crystal & symmetry & system & method & cubic forces at classical thermal displacements percent of harmonic & four phonon percent of heat carrying phonons scattering & tunnelling percent of conductivity \\
\hline
AgTmSe$_{2}$ & P2$_{1}$2$_{1}$2$_{1}$ & T/K = 300 & r2SCAN meta-GGA & 23 & 17 & 25 \\
AmAsO4 & I41/a & at 600 K & r2SCAN meta-GGA & 21 & 6 & 9 \\
RbCuCl3 & C2/c & at 300 K & r2SCAN+rVV10 & 25 & 19 & 33 \\
CuAu-ordered Ga$_{2}$AsP & P$\bar{4}$m2 & T/K = 300 & r2SCAN meta-GGA & 16 & 8 & 0.00 \\